formula; space group; case; theory; remark; result
ZrNb4CrC6; P2/m, monoclinic; neutral vacant C site (site 1 of 4), relative to the pure elements, supercell of 24 atoms; GGA-PBEsol; not the ground state; formation energy 0.22 eV
Hf4CN2; I-4m2, tetragonal; Cl-on-N substitution (site 1 of 2), site fraction 1/10; MACE-MPA-0 (machine-learned potential); -; substitution energy 3.69 eV
Nb3TiC2Ge2; P3m1; (11-20) surface, 6.3 Å film; SevenNet-l3i5 (machine-learned potential); -; surface energy 1.99 J/m2
Y3Sc4N7; R-3m, rhombohedral; Ti-on-Y substitution (site 1 of 2), site fraction 1/9; r²SCAN; -; substitution energy 0.15 eV
CoPt2Ni2; R3m; -; BEEF-vdW; -; "density of states within about 0.2 eV of the Fermi level 1.312 states/eV per atom; spin polarisation near the Fermi level -67.02 %; largest spin moment on one atom 1.846 μB"
Zr3TiSi4O16; C2, monoclinic; -; r²SCAN; -; calculated band gap 2.79 eV
ScRu6P4; P-6m2, hexagonal; neutral vacant P site (9-fold site), relative to the pure elements, supercell of 33 atoms; MACE-MPA-0 (machine-learned potential); -; formation energy 4.18 eV
Al5P2Sb3(100) slab; I-4m2, tetragonal; 8.3 Å thick film; GGA-PBEsol; -; ionization potential 4.88 eV
Ca4Mg3H14; P31m, trigonal; neutral Mg antisite on the Ca site (site 2 of 2), relative to the pure elements, supercell of 63 atoms; r²SCAN; -; formation energy 1.79 eV
Nb5Te4; I4/m; (110) surface, 14.5 Å film; r²SCAN; -; surface energy 0.36 J/m2
PdNb2Te6; C2/m, monoclinic; -; r2SCAN-L; doubtful: it includes the strain energy of another functional's geometry; formation energy -0.45 eV/atom
Ca2AgAl7; P-4m2; -; HSE06; -; density of states within about 0.4 eV of the Fermi level 0.204 states/eV per atom
YMo2Si2C; P4/mmm, tetragonal; Ga-on-Si substitution, site fraction 1/16; SG4; doubtful: it includes the strain energy of another functional's geometry; substitution energy 0.48 eV
Cs2PbSn2Te4(010) slab; C2/m, monoclinic; 6.6 Å thick film; HSE03; -; calculated band gap 1.38 eV
MnFe3Ni(110) slab; I4mm, tetragonal; 3.9 Å thick film; r²SCAN; -; magnetic moment 2.77 μB/atom
VWSn; I4/mmm; (101) surface, 9.4 Å film; HSE06; doubtful: it includes the strain energy of another functional's geometry; surface energy 2.13 J/m2
TiNb3C2As2(11-20) slab; P3m1, trigonal; 4.9 Å thick film; r2SCAN+rVV10; -; work function 4.20 eV
V3WAl2C2; P3m1, trigonal; neutral vacant W site, relative to the pure elements, supercell of 32 atoms; GGA-PBEsol; -; formation energy 2.17 eV
FrRb2Ag3As2; R-3m, rhombohedral; neutral interstitial F, relative to the pure elements, supercell of 32 atoms; GGA-PBEsol; doubtful; formation energy -2.81 eV
Ir4Cu(101) slab; I4/m, tetragonal; 9.6 Å thick film; vdW-DF-cx; -; calculated band gap 0.00 eV
Ni3Cu2Ga(10-10) slab; P-3m1, trigonal; 10.3 Å thick film; GGA-PBEsol; -; density of states within about 0.2 eV of the Fermi level 0.539 states/eV per atom
SrMgZnGe2(100) slab; I-4m2, tetragonal; 6.6 Å thick film; r²SCAN; -; work function 3.84 eV
CaLa2Pt2; P4/mbm, tetragonal; neutral vacant Pt site, relative to the pure elements, supercell of 30 atoms; r2SCAN+SOC; doubtful: it includes the strain energy of another functional's geometry; formation energy 2.49 eV
Mo2Co3Si4(010) slab; Imm2, orthorhombic; 11.6 Å thick film; GGA-PBEsol; -; work function 4.67 eV